Calculated properties

Compound; Symmetry; Case; lab value; Theory; Remark; Result
MnCa4O6; No. 167; -; -; r²SCAN; -; largest local spin magnetic moment μ_spin 2.840 μ_B
Al2Ga2Ce; No. 139; -; ordered moment 1.18 μB (ThCr2Si2 type, for Ce, neutron diffraction); GGA-PBE; -; largest local spin magnetic moment μ_spin 0.659 μ_B
Ni3V3As2; No. 5; -; -; GGA-PBE; -; largest local spin magnetic moment μ_spin 0.000 μ_B
Ag2NiPtO4; Pc; -; -; r²SCAN; -; largest local spin magnetic moment μ_spin 1.570 μ_B
NbMnBr6; No. 162; -; -; GGA-PBE; -; largest local spin magnetic moment μ_spin 4.503 μ_B
Li3Fe3PdO8; R-3m; +1.6% biaxial strain in the (0001) plane; -; AM05+U; -; largest local spin magnetic moment μ_spin 4.274 μ_B
calcite-type vanadium borate; No. 167; spins alternating (0001) planes; -; WC; -; largest local spin magnetic moment μ_spin 1.640 μ_B
MnScSr2O5F; No. 47; on the lattice of Sr2GaMnO5F; -; r²SCAN; -; largest local spin magnetic moment μ_spin 2.712 μ_B
MnIrSr2O6; No. 14; -; -; r²SCAN; -; largest local spin magnetic moment μ_spin 4.180 μ_B
NiK3F5; No. 127; -; -; PBE+U; -; largest local spin magnetic moment μ_spin 1.780 μ_B
NiScKF6; No. 74; -; -; PBE+U; -; largest local spin magnetic moment μ_spin 1.840 μ_B
MnRb2S2; No. 72; -; -; GGA-PBE; -; largest local spin magnetic moment μ_spin 4.218 μ_B
Cr3InO4Cl4; -; 2D form, +1.5% biaxial strain in its plane; -; HSE; -; largest local spin magnetic moment μ_spin 2.929 μ_B
Ni2TiNaF10; No. 43; -; -; r²SCAN; -; largest local spin magnetic moment μ_spin 1.410 μ_B
KGd2CuSe4; Cmcm; -; -; PBE+U; -; largest local spin magnetic moment μ_spin 6.870 μ_B
TiWAl10; P312; -; -; GGA-PBEsol; -; largest local spin magnetic moment μ_spin 0.001 μ_B
nickel niobate; No. 2; -; -; HSE; -; largest local spin magnetic moment μ_spin 1.686 μ_B
Fe2LuSrO5; No. 51; -; -; PBE+U; -; largest local spin magnetic moment μ_spin 4.160 μ_B
Ti2WHfO8; No. 35; -; -; HSEsol; -; largest local spin magnetic moment μ_spin 1.037 μ_B
VMn2Sr2F12; No. 2; -; -; r²SCAN; -; largest local spin magnetic moment μ_spin 4.570 μ_B
BiPrSe2Cl2; No. 99; on the lattice of PrBiTe2Cl2; -; HSE; -; largest local spin magnetic moment μ_spin 1.911 μ_B
GaMn3Li2O8; No. 166; -; -; HSE; -; largest local spin magnetic moment μ_spin 2.642 μ_B
Fe8MnCa4O17; No. 5; -; -; PBE+U; -; largest local spin magnetic moment μ_spin 4.540 μ_B
Sn7Mn2Sc3; No. 65; -; -; GGA-PBE; -; largest local spin magnetic moment μ_spin 2.350 μ_B
K3CrF7; P4/mbm; spins alternating (100) planes; -; vdW-DF2; -; "largest local spin magnetic moment μ_spin 1.816 μ_B; energy relative to the FM-initialized state -0.24 meV per Cr atom"
RuSc2LaO6; No. 146; +2.25% shear strain between [0001] and [1-100]; -; r²SCAN; -; largest local spin magnetic moment μ_spin 0.630 μ_B
Cr3Y2Ge5; No. 15; -; -; GGA-PBE; -; largest local spin magnetic moment μ_spin 2.220 μ_B
Ca2FeSbO6; P21/m; +4.5% biaxial strain in the (100) plane; -; optB88-vdW; not the ground state; largest local spin magnetic moment μ_spin 3.843 μ_B
Ni2Ag2OF6; No. 227; -; -; PBE+U; -; largest local spin magnetic moment μ_spin 1.830 μ_B
MnCuSb; No. 119; +1% biaxial strain in the (100) plane; unstrained MnCuSb (cubic, F-43m): ordered moment 3.9 μB (for Mn, 4.2 K); GGA-PBE; -; "largest local spin magnetic moment μ_spin 3.934 μ_B; elastic strain energy 1.548 meV per atom; mean in-plane normal stress in the tension-positive convention 1.291 GPa"
V2SSe2; No. 164; at 2 GPa; -; LDA; -; largest local spin magnetic moment μ_spin 0.497 μ_B
Al2RuLa3O9; No. 123; -; -; GGA-PBEsol; doubtful; largest local spin magnetic moment μ_spin 0.170 μ_B